First-principles data

Formula & Space group & Case & Method & Remark & Result \\
\hline
Hf3Mn2Ir & P4/mmm & (101) surface, 12.0 Å film & HSE06 & - & calculated VBM–CBM gap 0.0 eV \\
HfS2 & - & sheet & r2SCAN & - & electron affinity (EA) 5.0 eV \\
tetragonal TiAgZn2 & P4/mmm & - & PBEsol & - & electronic DOS in a window of about ±0.4 eV centered on the Fermi energy 0.765 states/eV per atom \\
rhombohedral In2Sb2S3Te3 & R3m & zinc replacing indium (next to 6 S), 12.5% Zn doping & HSE06+D3(BJ) & - & calculated energy gap between occupied and unoccupied states 0.000 eV \\
monoclinic CsAgAu2Se2 & C2/m & neutral silver vacancy, supercell of 36 atoms & r2SCAN & doubtful: the moment doesn't fit the electron count, so bands are partly filled on this k-mesh & net spin magnetization integrated over the cell 0.741 μ_B; maximum site-projected spin moment 0.116 μ_B \\
monoclinic Ba2SbSnP (100) & P21/m & film 14.7 angstroms in thickness & PBEsol & doubtful: the gap is so narrow that the bands may be crossed or inverted & calculated Eg^dir 0.283 eV \\
CaAl2O4 & P21/m & H substituting for O (site 3 of 4), 1 in 16 & OFR2 & - & net spin magnetization integrated over the cell 1 μ_B; maximum site-projected spin moment 0.089 μ_B \\
ilmenite-type sodium manganese trichloride & - & - & r2SCAN+rVV10 & - & maximum site-projected spin moment 4.584 μ_B \\
hexagonal TiZnGa & P-6m2 & - & PET-OMat-S (machine-learned potential) & - & second-order elastic constant C44 88.15 GPa; Poisson's ratio (Voigt–Reuss–Hill average) 0.220; polycrystalline longitudinal sound velocity 5.644 km/s; shear sound speed (polycrystalline) 3.381 km/s; Debye temperature from elastic constants 446.6 K \\
ScTiAg4 & P4/mmm & Pd substituting for Ag (next to 5 Ag, 4 Sc and 1 Ti), 1 in 16 & PBEsol & - & electronic DOS in a window of about ±0.4 eV centered on the Fermi energy 0.520 states/eV per atom; spin polarization near EF 12.83 %; net spin magnetization integrated over the cell 2.293 μ_B; maximum site-projected spin moment 0.501 μ_B \\
tetragonal MnCo2Si & P4/mmm & neutral silicon vacancy, supercell of 32 atoms & PBEsol+DMFT & - & maximum long-time d-shell magnetic moment in the paramagnetic phase 3.336 μ_B; max. instantaneous d moment 3.532 μ_B \\
LiIrBi2O6 & R3 & Ge substituting for Bi (site 2 of 2), 1 in 6 & PBEsol & - & electronic DOS in a window of about ±0.4 eV centered on the Fermi energy 0.411 states/eV per atom \\
orthorhombic strontium tellurate (100) & Pbcn & film 8.4 angstroms in thickness & PBEsol & - & VBM depth below vacuum 6.5 eV \\
tetragonal Ba2TaS2Se2 (100) & I4/mmm & film 11.9 angstroms in thickness & HSE06 & - & work function 3.3 eV \\
monoclinic Y2C3N6 & C2/m & - & r2SCAN & - & static dielectric constant κ 11 \\
orthorhombic Ge3C (010) & Imm2 & film 11.8 angstroms in thickness & PBEsol & - & surface energy 0.1 J/m² \\
triclinic ordered Sn0.3125Ge0.125Si0.5625 & P1 & arsenic replacing germanium (next to 1 Ge, 1 Si and 2 Sn), 1 out of 4 & PBEsol & - & a-axis length 4.026 Å; cell length b 7.231 Å; unit cell dimension c 13.98 Å; ⟨d⟩ from the doped site to its 4 NNs 2.547 Å; per-atom volume change ΔV/V0 -0.035 % \\
CaPd4In2 & - & (100) film, about 8 Å thick (on the ordered crystal's own axes), with Tl for the outermost In & EV93 & doubtful & electronic DOS in a window of about ±0.2 eV centered on the Fermi energy 0.458 states/eV per atom \\
tausonite (strontium titanate) & - & yttrium replacing titanium, 1 out of 8 & PBE0 & - & calculated energy gap between occupied and unoccupied states 0.000 eV \\
orthorhombic TaRh (001) & Pmma & film 14.3 angstroms in thickness & HSE06 & - & work function 4.6 eV \\
cubic NiSn2 & Fm-3m & neutral hydrogen interstitial defect, supercell of 24 atoms & HISS & - & electronic DOS in a window of about ±0.4 eV centered on the Fermi energy 0.264 states/eV per atom \\
rhombohedral InBiO2 (10-10) & R-3m & film 8.7 angstroms in thickness & r2SCAN & doubtful & work function 3.7 eV \\
3R-copper aluminum oxide & - & rhodium replacing aluminum, 1 out of 7 & OFR2 & doubtful: it includes the strain energy of another functional's geometry & substitution energy 5.5 eV \\
tetragonal Rh3CoGa4 (110) & P4/mmm & film 6.3 angstroms in thickness & HSE06 & - & electronic DOS in a window of about ±0.2 eV centered on the Fermi energy 0.278 states/eV per atom; spin polarization near EF 3.76 %; maximum site-projected spin moment 1.838 μ_B \\